Formula & Case & Functional & Remark & Reaction threshold energy from thermochemistry at 0 K [eV] \\
\hline
gas-phase dissociative ionization e⁻ + InMe2(iPr) → InMe2 + iPr⁺ + 2 e⁻ & - & PBE0-D3(BJ)//ωB97X-D3(BJ) & not checked against measurements & 9.50 \\
gas-phase dissociative ionization e⁻ + GeH3Ph → GeH3⁺ + Ph + 2 e⁻ & - & CCSD(T)//ωB97X-D3(BJ) & not checked against measurements & 11.75 \\
the gas-phase dissociative ionization e⁻ + BF(OH2) → B(OH2)⁺ + F + 2 e⁻ & - & PBE0-D3(BJ)//ωB97X-D3(BJ) & not checked against measurements; the neutral has a lower form & 13.80 \\
dissociative electron ionisation of isolated CoH2F to CoH2⁺ + F + 2e⁻ (cation rearranged) & - & ωB97M-V//ωB97X-D3(BJ) & not checked against measurements; unsure, as CCSD(T) disagrees; a ground state's spin is unsure; a species has a lower, rearranged form & 10.58 \\
electron-induced loss of a singly charged chlorine cation from gas-phase AlOCl leaving neutral AlO and 2 free electrons & - & B2GP-PLYP-D3(BJ)//ωB97X-D3(BJ) & not checked against measurements & 17.39 \\
gas-phase ion-pair formation e⁻ + SnH2(OMe)2 → SnH2(OMe)⁻ + OCH3⁺ (rearranged) + e⁻ & - & B2GP-PLYP-D3(BJ)//ωB97X-D3(BJ) & not checked against measurements & 8.39 \\
gas-phase dissociative ionization e⁻ + Zr(MeCp)2(OMe) → Zr(MeCp)2 + OCH3⁺ (rearranged) + 2 e⁻ & - & B2GP-PLYP-D3(BJ)//ωB97X-D3(BJ) & not checked against measurements & 12.11 \\
electron-impact cracking of Ru(CO)2(NH3) gas to Ru(CO)(NH3)⁺ + CO + 2e⁻ & - & B2GP-PLYP-D3(BJ)//ωB97X-D3(BJ) & not checked against measurements; a ground state's spin is unsure & 9.11 \\
gas-phase dissociative ionization e⁻ + EtCOOH → CH3CHC(O)OH + H⁺ + 2 e⁻ & parent molecule: propionic acid & PBE0-D3(BJ)//ωB97X-D3(BJ) & - & 17.40 \\
dissociative attachment process e + RuOBr → O⁻ + RuBr in the gas phase & - & CCSD(T)//ωB97X-D3(BJ) & not checked against measurements; some of this molecule's thresholds have a large triples correction; a ground state's spin is unsure & 3.36 \\
gas-phase dissociative electron attachment e⁻ + V(O)Me2 → V(O)Me⁻ + CH3 & - & CCSD(T)//ωB97X-D3(BJ) & not checked against measurements; some of this molecule's thresholds have a large triples correction & 1.46 \\
gas-phase ion-pair formation e⁻ + InMe2(SiCl3) → InMe2⁺ + SiCl3⁻ + e⁻ & - & PBE0-D3(BJ)//ωB97X-D3(BJ) & not checked against measurements & 5.75 \\
gas-phase dissociative electron attachment e⁻ + AlCl(NEtMe) → AlCl + NEtMe⁻ & - & ωB97M-V//ωB97X-D3(BJ) & not checked against measurements & 1.09 \\
the gas-phase ion-pair formation e⁻ + Sn(O)Me → SnO⁻ + CH3⁺ + e⁻ & - & r²SCAN-D4//ωB97X-D3(BJ) & not checked against measurements & 10.00 \\
electron-impact cracking of CoCl(NH2) gas to CoCl⁺ + NH2 + 2e⁻ & - & CCSD(T)//ωB97X-D3(BJ) & not checked against measurements & 12.16 \\
gas-phase dissociative electron attachment e⁻ + PMe2(iPr) → PMe(iPr)⁻ + CH3 & - & PBE0-D3(BJ)//ωB97X-D3(BJ) & not checked against measurements & 2.40 \\
gas-phase ion-pair formation e⁻ + BCl3(NMe3) → BCl2(NMe3)⁺ + Cl⁻ + e⁻ & - & B2GP-PLYP-D3(BJ)//ωB97X-D3(BJ) & not checked against measurements & 6.48 \\
gas-phase dissociative ionization e⁻ + PtMe(cod) → PtMe⁺ + cod + 2 e⁻ & cod: 1,5-cyclooctadiene & B2GP-PLYP-D3(BJ)//ωB97X-D3(BJ) & not checked against measurements; lacks the spin-orbit correction & 11.41 \\
dissociative electron attachment to gas-phase CI4 yielding CI3⁻ + I & - & r²SCAN-D4//ωB97X-D3(BJ) & not checked against measurements & -1.08 \\
the gas-phase dissociative electron attachment e⁻ + TiCpF → TiCp⁻ + F & - & ωB97M-V//ωB97X-D3(BJ) & not checked against measurements; a ground state's spin is unsure & 6.21 \\
the gas-phase dissociative electron attachment e⁻ + CoCl(CO) → Co(CO)⁻ + Cl & - & ωB97M-V//ωB97X-D3(BJ) & not checked against measurements; unsure, as CCSD(T) disagrees; spin-contaminated & 4.11 \\
gas-phase ion-pair formation e⁻ + GaMe2(OEt) → GaMe2⁺ + OEt⁻ + e⁻ & - & ωB97M-V//ωB97X-D3(BJ) & not checked against measurements & 8.34 \\
gas-phase ion-pair formation e⁻ + SiMe3Br → SiMe2Br⁺ + CH3⁻ + e⁻ & - & r²SCAN-D4//ωB97X-D3(BJ) & not checked against measurements & 10.50 \\
formation of the SnCl(NH2)⁺/Cl⁻ ion pair in electron collisions with free SnCl2(NH2) molecules & - & r²SCAN-D4//ωB97X-D3(BJ) & not checked against measurements & 7.50 \\